rhombohedral barium carbodiimide
functional: r2SCAN shifted to the HSE06 gap
static index of refraction (electronic only): 1.83
clamped-ion dielectric permittivity ε(∞): 3.34
RI at 589 nm: 1.87
zero-frequency electronic birefringence Δn(0): 0.302
birefringence value (Δn) at λ = 589 nm: 0.334
Abbe number: 25

C4H4O4Pb (P2_1/c, monoclinic)
functional: r2SCAN shifted to the HSE06 gap + spin-orbit coupling
static index of refraction (electronic only): 1.82
clamped-ion dielectric permittivity ε(∞): 3.31
RI at 589 nm: 1.86
zero-frequency electronic birefringence Δn(0): 0.071
birefringence value (Δn) at λ = 589 nm: 0.077
Abbe number: 30

SrCdTc2O8 (I-4)
functional: r2SCAN shifted to the HSE06 gap
static index of refraction (electronic only): 2.31
clamped-ion dielectric permittivity ε(∞): 5.35
RI at 589 nm: 2.58
zero-frequency electronic birefringence Δn(0): 0.021
birefringence value (Δn) at λ = 589 nm: 0.419
E_onset (direct absorption, α = 1/μm): 1.64 eV

silver vanadium oxide (Ag3V4O12) (P1, triclinic)
functional: r2SCAN shifted to the HSE06 gap
static index of refraction (electronic only): 3.08
clamped-ion dielectric permittivity ε(∞): 9.49
RI at 589 nm: 2.63
zero-frequency electronic birefringence Δn(0): 1.079
birefringence value (Δn) at λ = 589 nm: 0.485
E_onset (direct absorption, α = 1/μm): 0.81 eV